{"compound": "LiSc2TaO6 (lithium scandium tantalum oxide)", "space_group": "No. 14", "method": "HSE", "calculated smallest valence-to-conduction band gap at the same k-point [eV]": 5.675}